Relaxed structures from a DFT study of a Si dangling bond (backed by two O and one Si) near the interface of SiO2 on Si(111)

They can include metastable forms and reference structures, such as a clean host or a free molecule. Learned potentials proposed many of the starting structures, and made any amorphous part.

A reaction's end (ClH5O85Si182), relaxed in HSE06:
273
Lattice="11.5491 0 0 0 13.3358 0 -0.2515 0.7446 30.4363" pbc="T T T"
Si 9.55 3.623 0.553
Si 7.613 0.209 0.658
Si 11.445 0.287 0.708
Si 1.96 3.455 0.75
Si 0.033 6.908 0.744
Si 1.853 10.281 0.739
Si 5.605 10.34 0.698
Si 9.587 10.26 0.682
Si 3.78 0.395 0.794
Si 5.679 3.603 0.834
Si 3.762 6.937 0.754
Si 7.622 6.86 0.857
Si 7.653 2.469 1.401
Si 11.462 2.512 1.449
Si 7.589 9.173 1.361
Si 1.899 5.722 1.49
Si 9.614 5.805 1.485
Si 11.492 9.142 1.503
Si 3.753 9.158 1.532
Si 1.852 12.524 1.452
Si 5.675 12.528 1.512
Si 9.543 12.475 1.48
Si 5.667 5.82 1.591
Si 3.823 2.505 1.762
Si 7.649 2.474 3.789
Si 11.472 2.496 3.823
Si 9.588 5.801 3.84
Si 11.477 9.143 3.85
Si 7.617 9.16 3.76
Si 1.848 12.5 3.821
Si 9.548 12.48 3.833
Si 1.874 5.774 3.852
Si 5.687 5.822 3.919
Si 3.776 9.154 3.874
Si 5.691 12.5 3.864
Si 3.792 2.488 4.05
Si 9.556 1.369 4.614
Si 7.643 4.697 4.602
Si 1.85 8.014 4.615
Si 9.534 8.04 4.597
Si 5.712 8.059 4.638
Si 3.761 11.384 4.639
Si 7.62 11.365 4.607
Si 11.476 11.374 4.614
Si 1.824 1.365 4.664
Si 5.745 1.368 4.675
Si 3.779 4.721 4.731
Si 11.49 4.696 4.651
Si 1.832 1.358 7.018
Si 5.728 1.361 7.017
Si 9.553 1.367 6.973
Si 7.641 4.704 6.961
Si 11.486 4.7 6.997
Si 1.854 8.023 6.967
Si 9.544 8.036 6.968
Si 5.713 8.051 6.992
Si 3.769 11.376 6.996
Si 7.63 11.36 6.968
Si 11.472 11.37 6.969
Si 3.78 4.711 7.055
Si 1.837 10.245 7.748
Si 7.642 0.238 7.772
Si 11.454 0.244 7.789
Si 3.778 0.262 7.786
Si 1.847 3.586 7.793
Si 5.726 3.592 7.766
Si 9.551 3.59 7.754
Si 3.782 6.94 7.78
Si 7.626 6.923 7.773
Si 11.475 6.928 7.759
Si 5.701 10.27 7.774
Si 9.552 10.256 7.765
Si 3.777 0.26 10.149
Si 1.851 3.587 10.137
Si 5.733 3.59 10.108
Si 9.551 3.595 10.101
Si -0.061 6.926 10.117
Si 3.782 6.926 10.124
Si 7.625 6.925 10.138
Si 1.83 10.234 10.1
Si 5.704 10.265 10.129
Si 9.555 10.259 10.13
Si 7.632 13.573 10.12
Si 11.45 13.576 10.144
Si 3.8 2.508 10.889
Si 7.647 2.458 10.887
Si 11.457 2.477 10.887
Si 1.862 5.809 10.915
Si 5.693 5.8 10.913
Si 9.564 5.819 10.888
Si -0.088 9.131 10.94
Si 3.765 9.15 10.878
Si 7.631 9.156 10.912
Si 1.837 12.45 10.875
Si 5.706 12.479 10.931
Si 9.525 12.47 10.958
Si -0.086 2.478 13.228
Si 3.814 2.533 13.233
Si 7.662 2.452 13.234
Si 9.583 5.819 13.235
Si 3.76 9.145 13.215
Si 1.827 12.428 13.216
Si 1.878 5.805 13.275
Si 5.686 5.786 13.27
Si -0.101 9.118 13.314
Si 7.635 9.158 13.27
Si 5.704 12.481 13.294
Si 9.499 12.478 13.329
Si 1.881 1.354 13.821
Si 7.661 4.685 13.933
Si 5.693 8.035 13.945
Si 5.713 1.396 14.02
Si -0.053 4.692 14.031
Si 3.764 11.35 14.014
Si 9.57 1.377 14.118
Si 1.864 8.025 14.051
Si 9.505 8.004 14.121
Si 11.423 11.356 14.051
Si 3.768 4.716 14.186
Si 7.585 11.345 14.176
Si 1.916 1.326 16.099
Si 7.687 4.65 16.246
Si 5.681 8.036 16.26
Si 5.708 1.41 16.362
Si -0.015 4.697 16.382
Si 1.88 8.033 16.405
Si 3.732 11.341 16.357
Si 11.358 11.343 16.402
Si 9.601 1.399 16.511
Si 9.457 7.941 16.512
Si 3.766 4.723 16.63
Si 7.536 11.324 16.592
Si 0.061 13.593 17.049
Si 3.788 13.58 17.013
Si 1.82 3.417 17.143
Si -0.055 6.928 17.144
Si 1.758 10.275 17.077
Si 5.796 3.638 17.162
Si 9.611 3.676 17.234
Si 7.435 6.781 17.151
Si 7.6 13.633 17.159
Si 3.847 7.042 17.311
Si 5.545 10.153 17.266
Si 9.471 10.156 17.3
H 3.728 13.618 18.491
O 0.539 13.702 18.631
O 1.561 2.865 18.686
O 6.913 6.462 18.706
O 1.643 10.326 18.707
O 7.407 0.499 18.783
O 6.135 3.88 18.769
O 9.724 3.931 18.869
O 4.171 7.458 18.897
O 5.236 9.87 18.882
O 9.523 9.949 18.948
Si 1.195 1.541 19.533
Si 0.113 6.899 19.465
Si 6.558 5.176 19.655
Si 4.536 8.743 19.846
Cl 1.623 5.588 19.929
O 10.254 6.296 20.042
O 0.552 8.339 20.089
Si 1.605 9.591 20.133
O 7.949 11.656 20.105
Si 8.011 13.262 20.148
Si 9.523 4.837 20.205
O 2.517 0.999 20.284
O 9.533 13.747 20.314
Si 8.891 10.374 20.374
O 7.933 4.92 20.464
O 3.123 9.191 20.496
O 0.111 1.862 20.681
O 5.312 5.375 20.683
O 5.52 8.52 21.135
O 7.985 9.232 21.06
O 1.116 10.682 21.204
Si 10.61 0.878 21.413
O 10.053 10.714 21.421
O 7.198 13.816 21.39
O 4.754 1.369 21.532
O 10.151 4.176 21.515
Si 3.158 1.427 21.694
Si -0.125 11.29 22.018
O 11.361 12.901 21.972
O 2.698 2.931 22.089
Si 6.708 9.165 22.054
Si 5.174 5.521 22.291
Si 6.029 0.887 22.381
O 9.946 1.78 22.588
O 6.319 10.63 22.619
O 6.626 6.089 22.688
O 1.403 7.09 22.693
Si 10.404 3.324 22.847
O 3.936 6.465 22.77
O 2.658 13.765 22.872
O 5.083 4.123 23.1
H 0.727 7.592 23.15
O 0.393 3.31 23.231
O 5.605 12.992 23.304
O 6.586 2.035 23.351
O 7.099 8.401 23.447
Si 1.961 3.38 23.466
O 0.027 10.807 23.538
Si 2.542 6.403 23.616
O 2.327 4.849 23.938
Si 6.056 11.578 23.894
Si 7.025 6.891 24.015
Si 5.98 3.284 24.146
O 9.681 4.005 24.105
Si 2.291 0.735 24.427
O 2.379 2.333 24.628
O 8.425 6.324 24.625
O 0.777 13.63 24.715
O 7.216 4.066 24.799
O 4.832 11.076 24.811
O 2.315 10.913 24.945
O 7.347 11.756 24.868
H 9.884 13.107 24.88
Si 0.745 10.576 24.954
Si 8.643 4.758 25.054
O 5.806 6.633 25.071
O 2.423 7.094 25.089
O 0.647 9.007 25.281
O 5.036 2.841 25.375
O 3.328 13.278 25.379
Si 3.56 11.69 25.592
Si 11.129 13.061 25.643
O 0.018 11.536 26.028
Si 1.504 7.926 26.123
Si 7.545 11.986 26.46
O 9.101 4.644 26.601
Si 5.744 6.27 26.652
O 7.52 13.552 26.846
Si 5.09 3.25 26.936
O 8.946 11.313 26.914
O 5.792 4.707 27.035
O 0.358 7.144 26.979
O 10.967 13.938 26.978
O 7.061 7.008 27.176
O 2.487 8.597 27.219
O 3.771 11.456 27.182
O 4.388 6.811 27.304
O 6.371 11.269 27.273
O 3.634 3.316 27.604
O 5.916 2.13 27.74
O 8.479 2.422 27.809
O 10.934 3.139 27.791
O 10.637 9.381 27.792
O 1.569 1.774 27.932
Si 9.427 3.709 27.885
Si 7.304 1.357 27.968
Si 3.781 8.093 28.047
O 4.904 9.242 28.042
Si 5.024 10.847 28.011
Si -0.027 1.653 28.053
O 9.486 7.056 28.107
Si 10.919 7.799 28.087
Si 9.316 10.275 28.093
O 8.079 9.237 28.238
Si 7.987 7.628 28.303
Si 2.69 2.635 28.709
O 9.24 4.429 29.33
O 7.323 0.742 29.457
O 11.098 1.092 29.504
O 0.017 7.638 29.549
O 9.474 11.089 29.474
O 5.076 11.362 29.53
O 3.509 1.577 29.633
O 1.989 3.813 29.593
O 3.399 7.698 29.551
O 7.296 7.238 29.691
H 1.615 10.985 29.684
H 5.266 4.366 29.791
